Calculated properties

V_O–H complex near the a-Al2O3/a-InGaZn4O7 interface, 0.1 Å into the amorphous Al2O3 from interface 1
functional: HISS
remark: one site in one model; shallow levels aren't counted; the passivant doesn't stay bonded at the defect; a nearby site is lower; a lower state of another sort isn't counted; includes a wider rearrangement of the stack
stable defect charge at EF − EV = 0, with EV that of a-InGaZn4O7: 3 e
stable charge state at the CBM of amorphous InGaZn4O7: 1 e

the Σ67 (776)[1-10] symmetric tilt grain boundary in bcc Mo
functional: r²SCAN
remark: this method missed its lab check
grain boundary formation energy: 2.127 J/m²
V_exc per unit area: 0.28 angstrom

gaseous Ru(allyl)⁻, singlet, anion of: (allyl)ruthenium
functional: ωB97M-V//ωB97X-D3(BJ)
remark: a ground state's spin is unsure; spin-contaminated; lacks the spin-orbit correction
ΔE(singlet → triplet) excluding zero-point energy: 0.07 eV
ΔEel (quintet − singlet): 0.40 eV

hydrogen adatom on a clean gold (111) surface, coverage 0.86 per nm²
functional: r2SCAN+rVV10
remark: this method missed its lab check; the real surface's reconstruction is left out
Ead (negative values indicate attraction to the surface): -2.26 eV
adsorption energy referenced to half a gas-phase H2 molecule: 0.07 eV

elemental ruthenium (Ru) [P6_3/mmc, No. 194], Sb_Ru at the prismatic ⟨a⟩ edge dislocation, Burgers vector 1/3⟨11-20⟩, line along [0001], glide plane (1-100), one defect per 8.5 Å of line
functional: RPBE on PBEsol geometries
remark: the same calculation in r2SCAN missed its lab check in other metals
defect–dislocation interaction energy, with attraction counted as positive: 1.84 eV

alpha-germanium(II) telluride, platinum atom occupying a germanium lattice site (Pt_Ge)
functional: DD-RSH-CAM
remark: this charge state isn't settled
nearest-neighbour Pt–Te distance, charge state 0: 2.68 angstrom
Pt off-site displacement, q = 0: 0.17 angstrom
nearest-neighbour Pt–Ge distance, charge state -2: 2.61 angstrom
Pt off-site displacement, q = -2: 2.08 angstrom

gaseous ZrCl2(OMe)⁻, singlet, anion of: dichloro(methoxo)zirconium
functional: ωB97X-D3(BJ)
Zr partial atomic charge (Hirshfeld): 0.02 e
Hirshfeld atomic charge of each Cl: -0.36 e
charge on the MeO ligand from Hirshfeld population analysis: -0.30 e

amorphous InZnO_x (In/Zn = 1/2), O atom (bonded to 1 In and 3 Zn at 1.99 to 2.15 Å), defect-free, quenched sample 2
functional: r²SCAN
remark: such values missed their lab check; a learned potential made the glass
¹⁷O QCC (C_Q): 2.87 MHz
EFG asymmetry parameter η: 0.71